S (P3221) was studied in vdW-DF, where its computed direct band gap equals 2.042 eV.